Compound & Space group & Case & Method & Remark & Result \\
\hline
TiSnO3 & P21/m & titanium-site niobium & HSE & - & (+1/0) level relative to the valence band maximum 2.20 eV; (+1/0) level's depth below the conduction band minimum 0.88 eV; (0/−1) level relative to the valence band maximum 2.88 eV; (0/−1) level's depth below the conduction band minimum 0.20 eV \\
Zn3SeS2 & Cc & Al on Zn's site, site 4a at 0 0.08 0 & r²SCAN with HSE06 band edges & - & (+1/0) level relative to the valence band maximum 2.95 eV; (+1/0) level's depth below the conduction band minimum 0.03 eV \\
2H-tungsten disulfide & - & oxygen-rhenium pair (O_S–Re_W) & r²SCAN & - & (+1/0) level relative to the valence band maximum 0.81 eV \\
hafnium silicate & I41/amd & nitrogen-phosphorus pair (N_O–P_Si) & r²SCAN & N_O–P_Si(-4) has rearranged away from the named sites; some electrons of N_O–P_Si(-4) may be the host's own & (−2/−4) level relative to the valence band maximum 6.00 eV \\
high-temperature germanium disulfide & - & germanium-site arsenic, 4e site (0.34, 0.5, 0.7) & r²SCAN+rVV10 with HSE06 band edges & - & (+1/0) level relative to the valence band maximum 1.62 eV; (+1/0) level's depth below the conduction band minimum 1.85 eV; (0/−1) level relative to the valence band maximum 2.16 eV; (0/−1) level's depth below the conduction band minimum 1.31 eV \\
Ga4SnO7 & Pmn21 & Cl on O's site, site 4b at 0.14 0.18 0.65 & HSE & - & (+1/−1) level relative to the valence band maximum 3.08 eV; (+1/−1) level's depth below the conduction band minimum 0.82 eV \\
Ag2GaBSe4 & I-4 & selenium monovacancy & r²SCAN with HSE06 band edges & - & (+2/0) level relative to the valence band maximum 0.44 eV; (+2/0) level's depth below the conduction band minimum 1.50 eV; (0/−1) level relative to the valence band maximum 1.64 eV; (0/−1) level's depth below the conduction band minimum 0.30 eV; (−1/−2) level relative to the valence band maximum 1.81 eV; (−1/−2) level's depth below the conduction band minimum 0.12 eV \\
CdInPSe & R3m & cadmium monovacancy & r²SCAN+rVV10 with HSE06 band edges & further charges may be stable & (−1/−2) level relative to the valence band maximum 0.94 eV; (−1/−2) level's depth below the conduction band minimum 0.43 eV \\